RhCo2 (space group P4/nmm)
functional: DFT (PBEsol)
magnetization M: 1.13 μB per atom

TiCo3Al2 (space group No. 65), (010) surface plane, 18.3 Å film
functional: DFT (r2SCAN)
magnetization M: 0.21 μB per atom